Computed values

- LaTaRu (space group P4/nmm): r2SCAN imaginary part of the interband dielectric function at 0.5 eV 38, imaginary part of the interband dielectric function at 0.75 eV 25, imaginary part of the interband dielectric function at 1 eV 21, imaginary part of the interband dielectric function at 1.25 eV 24, imaginary part of the interband dielectric function at 1.5 eV 25, imaginary part of the interband dielectric function at 2 eV 22
- Ca3YIn4 (space group P4/mmm): r2SCAN imaginary part of the interband dielectric function at 0.5 eV 36, imaginary part of the interband dielectric function at 0.75 eV 25, imaginary part of the interband dielectric function at 1 eV 21, imaginary part of the interband dielectric function at 1.25 eV 20, imaginary part of the interband dielectric function at 1.5 eV 19, imaginary part of the interband dielectric function at 2 eV 20
- LaCoC2 (space group P4_1): r2SCAN imaginary part of the interband dielectric function at 3 eV 11, imaginary part of the interband dielectric function at 5 eV 5.6
- Zr8Pd3Au (space group P4/mmm): r2SCAN imaginary part of the interband dielectric function at 0.5 eV 43, imaginary part of the interband dielectric function at 0.75 eV 52, imaginary part of the interband dielectric function at 1 eV 40, imaginary part of the interband dielectric function at 1.25 eV 28, imaginary part of the interband dielectric function at 1.5 eV 33, imaginary part of the interband dielectric function at 2 eV 27
- MgPd6In (space group P-6m2): r2SCAN imaginary part of the interband dielectric function at 3 eV 9.9, imaginary part of the interband dielectric function at 5 eV 4.8
- Zr5Al2Sb (space group I4/mcm): r2SCAN imaginary part of the interband dielectric function at 3 eV 12, imaginary part of the interband dielectric function at 5 eV 8.6
- MgNbGe (space group P4/nmm): r2SCAN imaginary part of the interband dielectric function at 3 eV 19, imaginary part of the interband dielectric function at 5 eV 12
- Zr2RhGe2 (space group C2/m): r2SCAN imaginary part of the interband dielectric function at 0.5 eV 44, imaginary part of the interband dielectric function at 0.75 eV 29, imaginary part of the interband dielectric function at 1 eV 25, imaginary part of the interband dielectric function at 1.25 eV 24, imaginary part of the interband dielectric function at 1.5 eV 22, imaginary part of the interband dielectric function at 2 eV 23
- Zr10Ge7 (space group P-31m): r2SCAN imaginary part of the interband dielectric function at 3 eV 13, imaginary part of the interband dielectric function at 5 eV 13
- Sc2InSn (space group P4/mmm): r2SCAN imaginary part of the interband dielectric function at 0.5 eV 19, imaginary part of the interband dielectric function at 0.75 eV 16, imaginary part of the interband dielectric function at 1 eV 26, imaginary part of the interband dielectric function at 1.25 eV 19, imaginary part of the interband dielectric function at 1.5 eV 16, imaginary part of the interband dielectric function at 2 eV 16
- La2Rh4AuSb3 (space group P-4m2): r2SCAN imaginary part of the interband dielectric function at 0.5 eV 47, imaginary part of the interband dielectric function at 0.75 eV 40, imaginary part of the interband dielectric function at 1 eV 34, imaginary part of the interband dielectric function at 1.25 eV 26, imaginary part of the interband dielectric function at 1.5 eV 19, imaginary part of the interband dielectric function at 2 eV 16
- Y4GePS2 (space group P2/m): r2SCAN imaginary part of the interband dielectric function at 0.5 eV 3.9, imaginary part of the interband dielectric function at 0.75 eV 1.7, imaginary part of the interband dielectric function at 1 eV 2.4, imaginary part of the interband dielectric function at 1.25 eV 3.3, imaginary part of the interband dielectric function at 1.5 eV 6.3, imaginary part of the interband dielectric function at 2 eV 7.4